Relaxed structures from a DFT study of these cases:
- W on Zn's site with added H near the interface of amorphous Al2O3 on amorphous InGaZn4O7
- W on Zn's site near the interface of amorphous Al2O3 on amorphous InGaZn4O7

They can include metastable forms and reference structures, such as a clean host or a free molecule. Learned potentials proposed many of the starting structures, and made any amorphous part.

A periodic cell (Al52Ga11HIn11O155WZn43, charge +3), relaxed in r2SCAN:
274
Lattice="11 0 0 0 11 0 0 0 25.5228" pbc="T T T"
O 2.178 0.293 0.02
Al 3.609 1.333 0.039
Zn 0.544 1.319 0.099
Zn 3.575 4.34 0.068
Zn 2.388 6.796 0.148
O 5.531 3.912 0.18
O 8.531 7.719 0.206
Al 10.665 4.58 0.352
Zn 10.521 7.886 0.437
Zn 5.081 8.64 0.366
Ga 6.651 0.505 0.471
In 7.502 5.805 0.629
O 6.991 9.733 0.602
O 3.195 8.759 0.752
Zn 8.605 2.386 1.351
O 5.982 7.189 1.449
O 2.969 5.573 1.463
O 3.919 1.895 1.707
O 10.409 1.605 1.772
O 6.84 1.411 2.081
O 7.733 4.022 2.09
In 7.7 8.441 2.13
O 10.804 4.468 2.165
O 0.761 7.607 2.152
In 5.675 3.207 2.262
Zn 4.432 6.505 2.374
Zn 1.294 5.741 2.531
Zn 2.301 8.816 2.503
Zn 10.619 10.908 2.605
O 8.687 6.668 2.723
O 9.469 9.425 2.933
O 1.633 10.645 2.92
Ga 3.015 0.924 2.999
Zn 0.314 2.766 3.149
O 4.891 4.882 3.344
Zn 10.356 7.666 3.542
O 3.713 7.872 3.65
Zn 6.351 0.509 3.695
In 8.927 4.822 3.668
O 6.879 9.533 3.704
O 4.407 10.934 3.753
O 2.122 2.357 3.879
Zn 5.144 8.98 4.393
O 5.295 2.489 4.479
O 1.897 5.422 4.454
In 3.422 3.857 4.629
Ga 8.653 10.054 4.583
O 10.295 0.226 4.736
O 10.188 3.333 4.762
Zn 0.975 10.287 4.814
Zn 5.715 5.834 4.857
O 0.836 8.364 4.877
Zn 2.474 7.256 5.016
O 9.928 6.246 5.136
O 7.675 0.527 5.197
O 7.51 5.019 5.308
Zn 4.457 0.769 5.503
O 6.361 7.476 5.602
O 8.976 8.658 5.735
Zn 9.454 1.667 5.838
In 0.376 4.784 5.81
O 2.458 0.132 5.874
Ga 8.153 6.889 5.914
O 4.582 4.765 6.096
In 6.374 3.311 6.21
O 4.527 9.707 6.245
In 10.736 7.951 6.649
Zn 1.456 1.596 6.682
O 1.866 3.487 6.719
O 2.857 7.875 6.896
O 5.321 1.46 7.05
Zn 7.087 0.375 7.091
O 8.029 2.211 7.169
Zn 5.82 8.445 7.275
W 2.899 9.756 7.263
O 0.553 6.151 7.457
O 10.763 1.467 7.566
O 0.948 9.432 7.567
O 8.749 7.008 7.753
Zn 4.705 5.323 7.941
H 2.183 0.19 8.055
O 6.951 9.788 8.134
O 6.262 4.176 8.186
Zn 2.229 6.734 8.346
O 5.613 6.944 8.486
Ga 2.063 3.73 8.589
Zn 4.393 1.529 8.679
Zn 9.972 2.836 8.692
Zn 7.371 5.751 8.831
O 3.832 9.954 8.776
Zn 0.326 10.94 8.762
Zn 7.218 2.691 8.941
Zn 10.238 5.747 8.976
O 3.152 5.128 9.102
In 8.349 8.694 9.246
O 2.75 2.18 9.259
O 8.812 4.432 9.282
O 0.458 4.027 9.419
O 9.715 10.22 9.669
O 2.405 7.679 9.95
O 5.875 1.51 9.965
O 8.749 2.092 10.133
O 10.462 7.182 10.248
O 7.579 7.13 10.378
Zn 5.574 7.316 10.383
O 1.319 10.991 10.49
Zn 5.641 10.535 10.659
Ga 8.718 0.398 10.786
In 2.86 9.523 10.83
Ga 1.064 7.248 11.123
Ga 8.541 3.729 11.179
Zn 3.505 5.224 11.19
O 7.421 10.178 11.167
In 2.312 1.72 11.345
O 6.72 4.008 11.294
O 4.815 8.839 11.27
Ga 5.533 2.607 11.42
Zn 0.483 4.405 11.407
O 3.956 0.262 11.56
Zn 10.857 10.012 11.564
O 3.876 3.348 11.665
Zn 8.993 6.981 11.74
O 9.684 5.013 11.843
O 5.017 6.181 11.932
O 0.609 2.653 12.126
O 1.748 5.772 12.067
O 1.241 8.779 12.129
O 9.711 0.373 12.315
O 9.481 8.644 12.668
Zn 6.518 5.332 12.796
O 8.44 2.67 12.882
Zn 4.825 7.826 13.032
O 5.685 1.661 13.13
Zn 7.914 9.7 13.06
Ga 10.151 1.996 13.186
Al 4.233 0.523 13.304
O 2.916 1.602 13.525
O 8.045 6.272 13.598
Zn 9.726 5.338 13.83
Zn 0.018 8.536 13.811
Zn 4.221 3.29 13.869
O 3.089 7.541 13.9
Al 2.078 6.082 14.089
O 6.405 8.408 14.072
Ga 7.127 2.45 14.163
Zn 1.484 2.718 14.229
O 2.647 4.398 14.238
O 6.187 4.082 14.349
O 0.305 6.635 14.306
O 4.258 10.054 14.301
O 10.467 3.727 14.436
O 0.161 1.259 14.475
O 7.232 10.723 14.573
O 1.264 9.649 14.823
Al 7.634 7.397 14.944
Al 2.894 8.964 14.936
Al 5.828 9.803 15.257
Al 0.359 10.982 15.581
O 7.819 1.918 15.779
O 4.223 2.855 15.845
O 9.127 7.814 15.802
Al 8.145 0.203 15.995
Al 6.07 4.91 15.992
O 4.404 5.46 16.041
O 9.705 10.399 15.953
Al 3.006 4.252 16.143
O 1.965 6.027 16.056
Al 0.308 6.683 16.144
Al 10.72 3.736 16.159
O 6.767 6.51 16.151
O 1.441 3.201 16.28
O 5.321 0.133 16.548
O 3.253 8.489 16.567
O 10.204 5.41 16.668
O 6.51 8.966 16.686
O 7.474 4.227 16.939
Al 9.762 8.946 16.98
O 0.894 0.49 17.094
Al 4.752 1.734 17.062
O 0.386 8.207 17.077
O 9.81 2.854 17.305
Al 3.492 6.342 17.396
Al 7.924 2.543 17.543
Al 1.581 1.956 17.59
Al 8.659 5.358 17.62
O 7.734 0.11 17.741
Al 6.419 7.483 17.769
Al 2.007 8.654 17.819
O 3.09 4.59 17.938
O 3.253 1.509 17.986
Al 6.103 10.269 17.983
O 6.071 2.444 18.089
O 5.027 6.528 18.385
O 7.787 6.602 18.526
O 2.436 7.155 18.592
O 9.46 9.44 18.662
O 2.259 10.011 18.872
O 1.052 2.909 18.967
O 5.931 8.819 19.038
O 8.707 1.94 19.165
Al 10.161 3.059 19.169
O 9.181 4.589 19.167
O 5.124 0.172 19.324
Al 8.934 0.166 19.258
Al 3.35 0.332 19.294
Al 2.485 4.135 19.513
Al 5.703 3.095 19.685
O 6.433 4.687 20.036
Al 5.169 5.927 20.045
O 3.918 3.07 20.14
O 1.116 5.28 20.054
O 0.714 8.395 20.143
Al 9.984 8.514 20.065
Al 8.135 5.636 20.175
O 10.671 0.26 20.261
Al 2.003 6.944 20.308
Al 1.182 10.129 20.422
O 9.282 7.017 20.468
O 3.555 5.563 20.625
Al 5.018 8.639 20.552
O 7.756 10.773 20.566
O 2.438 0.418 20.812
Al 6.119 0.341 20.875
O 10.51 3.029 20.999
O 3.288 8.326 20.96
O 5.933 2.075 21.125
O 5.839 7.151 21.165
Al 0.535 4.388 21.433
Al 10.746 1.416 21.692
O 9.53 9.189 21.666
O 5.282 9.977 21.651
Al 4.307 2.604 21.855
O 8.34 5.559 22.041
O 2.136 3.796 22.074
O 1.803 6.624 22.131
Al 9.003 7.307 22.194
Al 8.395 10.466 22.241
O 0.943 10.062 22.375
O 9.232 1.106 22.536
Al 3.267 5.335 22.497
Al 2.349 0.309 22.594
Al 2.94 8.075 22.721
O 3.973 1.135 22.784
O 4.695 4.073 22.82
O 6.82 0.324 22.991
O 1.065 1.6 22.982
O 10.757 4.844 22.981
O 7.607 7.95 23.004
Al 5.95 7.228 23.062
O 4.184 6.843 23.156
Al 8.937 4.586 23.344
O 10.39 7.497 23.311
O 7.537 3.383 23.397
Al 10.597 9.314 23.384
Al 5.057 10.557 23.381
Al 7.889 1.664 23.527
O 3.249 9.838 23.497
Al 0.764 6.364 23.64
Al 1.642 3.266 23.776
O 8.944 9.94 23.923
Al 6.026 4.221 23.983
O 2.302 5.12 24.128
O 5.748 8.873 24.102
O 6.501 5.889 24.202
O 1.89 7.877 24.195
Al 7.687 8.872 24.566
O 3.015 2.723 24.759
Al 2.103 9.547 25.009
O 5.039 0.403 25.098
O 0.395 3.176 25.108
O 9.046 4.716 25.148
O 0.277 9.548 25.115
O 8.018 1.486 25.261
O 0.35 6.139 25.445

A periodic cell (Al52Ga11HIn11O155WZn43, charge +3), relaxed in r2SCAN:
274
Lattice="11 0 0 0 11 0 0 0 25.5228" pbc="T T T"
Al 3.605 1.316 0.023
Zn 0.553 1.346 0.059
Zn 3.574 4.319 0.085
Zn 2.431 6.774 0.088
O 5.529 3.908 0.169
O 8.513 7.716 0.198
Al 10.654 4.6 0.347
Zn 5.042 8.645 0.326
Zn 10.487 7.897 0.433
Ga 6.637 0.498 0.469
In 7.493 5.796 0.622
O 6.952 9.721 0.557
O 3.159 8.744 0.755
Zn 8.623 2.319 1.357
O 2.937 5.569 1.442
O 5.956 7.187 1.384
O 10.444 1.587 1.743
O 3.962 1.833 1.692
O 6.859 1.365 2.082
O 7.778 3.987 2.051
In 7.629 8.45 2.092
In 5.732 3.192 2.235
O 10.792 4.46 2.157
Zn 4.436 6.474 2.312
O 0.716 7.61 2.363
Zn 1.282 5.732 2.536
Zn 2.308 8.783 2.539
Zn 10.67 10.854 2.502
O 8.561 6.633 2.719
O 9.425 9.46 2.779
O 1.658 10.624 2.923
Ga 3.049 0.906 2.997
Zn 0.339 2.726 3.134
O 4.896 4.867 3.279
Zn 10.145 7.638 3.491
In 8.993 4.769 3.62
O 3.756 7.83 3.597
O 6.85 9.579 3.657
Zn 6.276 0.621 3.782
O 2.149 2.325 3.839
O 4.355 10.941 3.894
O 5.44 2.514 4.365
O 1.949 5.308 4.412
Zn 5.184 8.921 4.369
Ga 8.638 10.083 4.462
In 3.494 3.758 4.599
O 10.28 0.197 4.676
O 10.219 3.275 4.739
Zn 5.752 5.781 4.774
Zn 1.002 10.453 4.82
Zn 2.617 7.041 4.941
O 10.119 6.181 5.041
O 7.72 0.539 5.149
O 7.586 5.047 5.238
O 9.122 8.485 5.31
O 1.394 8.589 5.339
O 6.35 7.452 5.518
Zn 4.345 0.499 5.725
Zn 9.519 1.641 5.84
In 0.45 4.675 5.806
Ga 8.132 6.863 5.792
O 4.64 4.718 6.034
O 2.36 0.05 6.182
In 6.416 3.27 6.157
O 4.402 9.471 6.236
In 10.705 7.821 6.566
O 1.926 3.454 6.733
O 2.997 7.42 6.922
O 5.362 1.452 6.971
W 2.633 9.239 7.01
Zn 7.149 0.403 7.052
Zn 1.631 1.553 7.135
O 8.076 2.204 7.14
Zn 5.847 8.428 7.229
O 0.552 6.07 7.467
O 10.785 1.397 7.642
O 8.793 7.045 7.597
O 0.759 9.297 7.678
O 7.231 9.668 7.787
Zn 4.783 5.354 7.861
O 6.394 4.269 8.058
Zn 2.167 6.555 8.48
O 5.655 6.975 8.47
Ga 2.221 3.659 8.603
O 3.091 9.701 8.621
Zn 4.56 1.183 8.732
Zn 10.089 2.787 8.799
Zn 7.45 5.778 8.778
Zn 0.198 10.832 8.814
O 2.751 1.918 8.948
Zn 7.307 2.785 8.898
H 5.072 10.572 8.941
Zn 10.33 5.678 9.016
O 3.294 5.042 9.088
In 8.407 8.657 9.153
O 8.884 4.424 9.274
O 0.611 3.966 9.47
O 9.607 10.223 9.769
O 5.998 1.761 9.951
O 2.444 7.463 10.085
O 8.815 2.12 10.187
O 10.456 7.178 10.219
O 7.604 7.148 10.32
Zn 5.581 7.297 10.378
Zn 5.556 10.49 10.504
O 1.261 10.966 10.472
In 2.8 9.457 10.807
Ga 8.601 0.439 10.854
Ga 8.54 3.747 11.21
Zn 3.47 5.283 11.194
Ga 1.007 7.207 11.193
In 2.3 1.682 11.262
O 6.741 4.121 11.331
O 4.751 8.798 11.251
O 7.267 10.289 11.253
Ga 5.505 2.749 11.376
O 3.905 0.235 11.519
O 3.767 3.339 11.465
Zn 0.501 4.36 11.465
Zn 10.783 10.018 11.59
Zn 8.969 6.987 11.728
O 9.704 5.033 11.843
O 5.005 6.183 11.947
O 0.598 2.589 12.111
O 1.707 5.748 12.149
O 1.179 8.78 12.118
O 9.639 0.361 12.368
O 9.425 8.644 12.671
Zn 6.505 5.374 12.847
O 8.437 2.7 12.906
Zn 4.788 7.844 13.02
O 5.632 1.751 13.1
Zn 7.836 9.697 13.057
Al 4.226 0.536 13.241
Ga 10.134 1.98 13.191
O 2.923 1.632 13.485
O 8.046 6.295 13.612
Zn 9.724 5.363 13.838
Zn 10.952 8.545 13.835
Zn 4.226 3.248 13.92
O 3.059 7.556 13.901
Al 2.071 6.08 14.099
O 6.372 8.412 14.078
Ga 7.104 2.459 14.158
Zn 1.486 2.726 14.201
O 2.674 4.397 14.249
O 0.296 6.657 14.33
O 4.234 10.083 14.273
O 10.498 3.759 14.42
O 6.176 4.095 14.373
O 0.146 1.294 14.504
O 7.181 10.743 14.578
O 1.224 9.67 14.801
Al 2.861 8.999 14.91
Al 7.614 7.419 14.954
Al 5.783 9.814 15.261
Al 0.337 10.998 15.584
O 7.801 1.927 15.778
O 9.107 7.839 15.805
O 4.214 2.854 15.876
Al 8.114 0.208 15.99
Al 6.064 4.916 16.009
O 9.682 10.416 15.952
Al 10.721 3.741 16.148
O 4.399 5.459 16.064
O 1.965 6.023 16.066
Al 3 4.247 16.153
O 6.762 6.515 16.159
Al 0.314 6.687 16.16
O 1.438 3.2 16.284
O 3.234 8.555 16.544
O 5.293 0.131 16.56
O 10.2 5.418 16.671
O 6.486 8.969 16.683
O 7.467 4.233 16.952
Al 9.753 8.962 16.978
O 0.884 0.482 17.102
Al 4.74 1.729 17.085
O 0.378 8.22 17.078
O 9.805 2.865 17.297
Al 3.483 6.322 17.416
Al 7.918 2.55 17.539
Al 1.568 1.954 17.591
Al 8.656 5.365 17.621
O 7.718 0.11 17.739
Al 6.41 7.488 17.77
Al 2.006 8.679 17.804
O 3.237 1.513 18.003
O 3.079 4.586 17.953
Al 6.088 10.27 17.983
O 6.066 2.445 18.098
O 5.017 6.534 18.395
O 7.778 6.606 18.53
O 2.429 7.174 18.581
O 9.454 9.448 18.663
O 2.248 10.016 18.885
O 1.041 2.907 18.973
O 5.926 8.823 19.041
O 8.705 1.942 19.157
Al 10.155 3.065 19.165
O 9.176 4.594 19.168
O 5.113 0.177 19.325
Al 8.923 0.17 19.251
Al 3.338 0.336 19.306
Al 2.471 4.128 19.523
Al 5.696 3.097 19.69
O 6.423 4.689 20.04
O 1.106 5.287 20.047
O 3.909 3.069 20.148
Al 5.16 5.927 20.05
Al 9.977 8.518 20.062
Al 8.128 5.64 20.171
O 0.704 8.4 20.154
O 10.662 0.266 20.266
Al 1.99 6.953 20.299
Al 1.169 10.136 20.426
O 9.283 7.017 20.465
Al 5.007 8.641 20.547
O 3.544 5.563 20.625
O 7.749 10.776 20.56
O 2.424 0.421 20.825
Al 6.114 0.342 20.872
O 10.497 3.04 21.002
O 3.279 8.324 20.955
O 5.927 2.076 21.129
O 5.823 7.154 21.167
Al 0.518 4.406 21.43
O 5.264 9.983 21.64
Al 10.735 1.426 21.692
O 9.52 9.189 21.665
Al 4.303 2.6 21.857
O 8.328 5.564 22.033
O 2.117 3.806 22.072
O 1.788 6.626 22.126
Al 8.994 7.31 22.189
Al 8.388 10.47 22.235
O 0.925 10.07 22.391
O 9.223 1.109 22.534
Al 3.251 5.338 22.491
Al 2.334 0.312 22.605
Al 2.928 8.078 22.711
O 3.957 1.14 22.794
O 4.677 4.071 22.822
O 6.81 0.322 22.977
O 1.05 1.609 22.992
O 10.746 4.864 22.98
O 7.595 7.949 22.994
Al 5.936 7.226 23.054
O 4.165 6.84 23.159
Al 8.926 4.594 23.335
O 10.372 7.503 23.319
O 7.531 3.386 23.393
Al 10.581 9.317 23.388
Al 5.046 10.552 23.369
Al 7.876 1.664 23.521
O 3.236 9.835 23.492
Al 0.747 6.377 23.639
Al 1.633 3.28 23.773
O 8.932 9.94 23.92
Al 6.018 4.222 23.972
O 2.288 5.127 24.128
O 5.724 8.865 24.071
O 6.49 5.888 24.189
O 1.871 7.883 24.18
Al 7.672 8.868 24.551
O 2.992 2.72 24.774
Al 2.084 9.54 25.007
O 5.031 0.388 25.079
O 0.382 3.204 25.095
O 9.047 4.751 25.127
O 0.259 9.536 25.137
O 8.004 1.476 25.249
O 2.166 0.287 25.518
O 0.352 6.174 25.48

A periodic cell (Al52Ga11HIn11O155WZn43, charge +3), relaxed in r2SCAN:
274
Lattice="11 0 0 0 11 0 0 0 25.5228" pbc="T T T"
Al 3.608 1.324 0.044
O 2.178 0.283 0.072
Zn 0.534 1.298 0.143
Zn 3.581 4.314 0.063
Zn 2.462 6.785 0.097
O 5.523 3.875 0.178
O 8.55 7.742 0.21
Al 10.659 4.567 0.336
Zn 10.541 7.886 0.415
Zn 5.093 8.654 0.367
Ga 6.649 0.512 0.489
In 7.528 5.825 0.628
O 6.995 9.738 0.603
O 3.204 8.761 0.745
Zn 8.613 2.354 1.394
O 2.986 5.57 1.44
O 5.997 7.2 1.448
O 3.941 1.886 1.708
O 10.412 1.577 1.818
O 6.846 1.391 2.115
O 7.729 4.013 2.083
O 10.788 4.459 2.145
O 0.762 7.622 2.149
In 7.712 8.459 2.131
In 5.682 3.202 2.271
Zn 1.278 5.737 2.443
Zn 4.453 6.489 2.356
Zn 2.292 8.85 2.482
O 8.681 6.656 2.691
Zn 10.65 10.91 2.726
Ga 3.027 0.936 2.997
O 9.466 9.418 2.99
O 1.654 10.651 3.009
Zn 0.314 2.786 3.156
O 4.891 4.884 3.363
Zn 10.367 7.675 3.523
O 3.718 7.875 3.597
In 8.893 4.828 3.663
O 6.886 9.533 3.722
Zn 6.332 0.543 3.767
O 4.386 10.936 3.803
O 2.131 2.372 3.854
Zn 5.152 8.96 4.325
O 1.841 5.411 4.381
O 5.329 2.465 4.466
In 3.393 3.871 4.625
Ga 8.664 10.033 4.633
O 10.148 3.355 4.748
O 10.319 0.201 4.792
Zn 5.713 5.812 4.902
Zn 2.404 7.238 4.863
O 0.829 8.447 4.873
Zn 1.09 10.402 4.974
O 9.899 6.321 5.128
O 7.678 0.489 5.258
O 7.515 5.009 5.338
Zn 4.343 0.766 5.551
O 6.362 7.465 5.656
In 0.328 4.823 5.773
Zn 9.483 1.65 5.86
O 8.936 8.715 5.901
Ga 8.151 6.885 5.969
O 4.579 4.712 6.1
O 2.489 0.188 6.183
In 6.388 3.252 6.204
O 4.482 9.598 6.174
In 10.766 7.998 6.63
O 1.805 3.588 6.671
O 2.829 7.614 6.756
O 5.354 1.397 7.033
Zn 1.549 1.657 6.965
Zn 7.063 0.296 7.117
O 8.057 2.174 7.217
W 3.041 9.415 7.304
Zn 5.786 8.313 7.357
O 0.475 6.177 7.464
O 10.742 1.464 7.578
O 1.091 9.443 7.58
O 8.685 6.959 7.807
Zn 4.664 5.191 7.965
O 6.207 4.043 8.19
Zn 2.185 6.665 8.337
H 4.131 8.506 8.275
O 6.764 9.771 8.324
Ga 1.967 3.816 8.539
O 5.658 6.761 8.533
Zn 4.271 1.363 8.598
Zn 9.802 2.813 8.627
Zn 0.204 10.886 8.682
O 3.437 10.488 8.752
O 2.542 2.107 8.901
Zn 7.318 5.652 8.858
Zn 7.056 2.528 8.955
Zn 10.169 5.739 8.988
O 3.11 5.116 9.133
O 8.759 4.414 9.304
In 8.334 8.602 9.281
O 0.379 4.01 9.412
O 9.616 10.193 9.596
O 2.328 7.787 9.834
O 5.709 1.367 9.951
O 8.616 2.051 10.114
O 10.426 7.178 10.255
Zn 5.768 10.358 10.256
O 7.538 7.093 10.449
Zn 5.54 7.265 10.399
O 1.182 10.982 10.359
Ga 8.685 0.369 10.799
In 2.821 9.604 10.79
In 2.175 1.719 11.046
Ga 1.061 7.277 11.073
O 4.792 8.903 11.131
Ga 8.451 3.69 11.167
O 7.408 10.152 11.208
O 6.61 3.911 11.299
Zn 3.475 5.121 11.279
Ga 5.42 2.486 11.424
O 3.726 3.201 11.443
Zn 0.43 4.414 11.391
Zn 10.815 9.992 11.527
O 3.611 0.326 11.74
O 9.626 4.967 11.826
Zn 8.98 6.962 11.78
O 4.957 6.178 11.941
O 1.718 5.785 12.02
O 1.238 8.803 12.083
O 9.777 0.434 12.242
O 0.715 2.678 12.152
O 9.479 8.671 12.636
Zn 6.478 5.311 12.777
O 8.458 2.664 12.877
Zn 4.779 7.86 13.004
O 5.703 1.583 13.088
Zn 7.836 9.603 13.06
Ga 10.193 2.02 13.179
Al 4.18 0.526 13.39
O 8.02 6.246 13.588
Zn 9.683 5.288 13.812
Zn 0.031 8.569 13.767
O 3.041 7.539 13.859
Ga 7.128 2.423 14.127
Zn 4.322 3.277 14.105
Al 2.03 6.082 14.054
O 6.384 8.348 14.068
O 3.211 1.68 14.167
Zn 1.583 2.696 14.173
O 2.727 4.43 14.204
O 0.234 6.651 14.217
O 6.184 4.069 14.31
O 4.26 9.977 14.296
O 0.25 1.23 14.4
O 10.506 3.704 14.392
O 7.235 10.663 14.579
O 1.272 9.629 14.835
Al 2.888 8.919 14.947
Al 7.586 7.319 14.972
Al 5.817 9.778 15.25
Al 0.384 10.994 15.562
O 7.821 1.897 15.755
O 9.087 7.814 15.804
O 9.726 10.407 15.932
Al 8.152 0.189 15.974
O 4.343 5.679 15.998
O 1.828 6.008 15.974
O 4.588 3.227 16.139
Al 10.753 3.754 16.12
Al 5.904 4.783 16.061
Al 0.187 6.705 16.061
O 1.496 3.246 16.247
Al 2.959 4.434 16.154
O 6.802 6.383 16.203
O 5.339 0.158 16.53
O 10.11 5.402 16.576
O 3.214 8.413 16.587
O 6.424 8.906 16.678
O 7.403 4.155 16.968
Al 9.739 8.958 16.968
O 0.902 0.532 17.069
Al 4.842 1.775 17.113
O 0.346 8.192 17.056
O 9.847 2.849 17.253
Al 3.528 6.485 17.415
Al 1.615 1.992 17.54
Al 7.958 2.524 17.54
Al 8.567 5.348 17.553
O 7.746 0.041 17.715
Al 6.431 7.457 17.788
Al 1.938 8.65 17.826
O 3.286 1.531 17.932
O 3.069 4.719 17.93
Al 6.096 10.247 17.969
O 6.163 2.341 18.201
O 5.039 6.54 18.428
O 7.797 6.599 18.548
O 2.426 7.19 18.619
O 9.471 9.427 18.662
O 2.222 10.033 18.835
O 1.09 2.936 18.928
O 8.776 1.906 19.118
Al 10.196 3.064 19.119
O 9.177 4.571 19.102
O 5.971 8.816 19.058
Al 8.946 0.143 19.248
Al 3.329 0.341 19.248
O 5.093 0.135 19.304
Al 2.503 4.177 19.485
Al 5.74 3.098 19.722
O 3.936 3.099 20.113
O 6.454 4.692 20.057
O 1.128 5.287 20.064
Al 5.187 5.928 20.082
O 0.72 8.402 20.14
Al 9.991 8.5 20.064
Al 8.178 5.618 20.153
O 10.672 0.247 20.265
Al 2.007 6.953 20.324
Al 1.181 10.135 20.414
O 9.325 6.99 20.473
O 3.564 5.576 20.643
Al 5.029 8.645 20.559
O 7.751 10.795 20.558
Al 6.101 0.339 20.838
O 2.446 0.42 20.789
O 10.53 3.027 20.96
O 3.295 8.338 20.968
O 5.908 2.06 21.147
O 5.837 7.161 21.195
Al 0.557 4.372 21.428
Al 10.738 1.421 21.674
O 9.514 9.181 21.656
O 5.29 9.989 21.654
Al 4.269 2.617 21.848
O 8.352 5.544 22.031
O 2.161 3.776 22.079
O 1.809 6.626 22.14
Al 9.006 7.294 22.193
Al 8.392 10.478 22.234
O 0.955 10.047 22.36
O 9.23 1.119 22.531
Al 3.274 5.337 22.508
Al 2.351 0.306 22.573
Al 2.942 8.085 22.726
O 3.959 1.143 22.786
O 4.698 4.075 22.823
O 6.831 0.316 23.022
O 1.06 1.592 22.96
O 10.774 4.819 22.98
O 7.619 7.925 23.026
Al 5.952 7.228 23.082
O 4.18 6.848 23.182
Al 8.942 4.572 23.335
O 10.397 7.492 23.307
O 7.541 3.375 23.402
Al 10.602 9.312 23.371
Al 5.068 10.571 23.381
Al 7.896 1.657 23.549
O 3.25 9.849 23.503
Al 0.767 6.357 23.643
Al 1.627 3.244 23.775
O 8.954 9.944 23.91
Al 6.03 4.21 23.991
O 2.303 5.112 24.128
O 5.756 8.877 24.101
O 6.494 5.88 24.22
O 1.888 7.881 24.196
Al 7.698 8.882 24.563
O 2.993 2.705 24.766
Al 2.106 9.552 25.009
O 5.041 0.402 25.103
O 0.378 3.148 25.108
O 9.048 4.73 25.131
O 0.282 9.558 25.1
O 8.024 1.489 25.285
O 0.361 6.127 25.45
